First-principles data

MACE-MPA-0 (machine-learned potential) gives TbInS2 (space group R-3m) a shear modulus (Hill average) of 21.53 GPa, a Young's modulus (Hill average) of 53.51 GPa, an elastic constant C11 of 77.08 GPa, an elastic constant C12 of 14.83 GPa, an elastic constant C13 of 15.06 GPa and an elastic constant C33 of 68.27 GPa.
r2SCAN+D3(BJ) predicts that BBrH₅N (space group Cmc2₁) has a volume of 10.6 Å³ per atom.
hybrid DFT (HSE06) predicts that C₃Ge₃Si₂ (space group P6̄m2) has a calculated smallest direct gap of 0.439 eV.
DFT (r2SCAN) predicts that InLa₂Pt₄Si₃ (space group P4̄m2) ((001)-plane biaxial strain: +1%) has a strain normal to the (001) plane of -1.201 %.
hybrid DFT (HSE06) gives In₂La₂MgZn (space group Cmcm) (remark: doubtful: it includes the strain energy of another functional's geometry) an energy relative to the Immm order of 10.99 meV/atom.
DFT (r2SCAN) predicts that SeTe₂Ti₃ (space group R32) has an elastic constant C44 of 96.57 GPa, a Poisson's ratio (Hill average) of 0.226, a longitudinal speed of sound in a polycrystal of 5.383 km/s, a transverse speed of sound in a polycrystal of 3.201 km/s and an elastic Debye temperature of 389.6 K.
MEAM (force field) gives MnCo7 (space group Fm-3m) (-1% biaxial strain in the (001) plane) an energy relative to the unstrained cell of 1.789 meV/atom and a mean in-plane stress, positive in tension of -2.618 GPa.
SevenNet-l3i5 (machine-learned potential) predicts that S₆SnTaV (space group P3̄1m) (remark: not the ground state; doubtful: it includes the strain energy of another functional's geometry) has an energy of formation of -0.68 eV per atom.
DFT (r2SCAN) predicts that HfCr4Zn3 (space group P4/mmm) (remark: not the ground state) has a lowest optical phonon at the zone centre (negative if imaginary) of 78.56 cm⁻¹.
DFT (LDA) predicts that HgSeSnTe (space group P3m1) (remark: doubtful: it includes the strain energy of another functional's geometry) has an energy of formation of -0.11 eV per atom.
hybrid DFT (HSE06) predicts that MoCr3Al2C2 (space group P3m1) has a lowest optical phonon at the zone centre (negative if imaginary) of 99.75 cm⁻¹.
GFN1-xTB (tight binding) predicts that ordered Ge₀.₂Si₀.₈C (space group P3m1) has a transverse speed of sound in a polycrystal of 6.051 km/s and an elastic Debye temperature of 884.3 K.